First-principles data

Task: estimate the MS1 result for ScV3O4Cl4 in Fmm2, no. 42 (remark: doubtful: it includes the strain energy of another functional's geometry).
Answer: ΔE_mix vs. Pmmn ScOCl and Pmmn VOCl 5.764 meV per atom

Task: estimate the DFT-r2SCAN result for sodium aluminum bismuth oxide (NaAl2BiO6) in R3, no. 146.
Answer: electron effective mass 0.40 m_e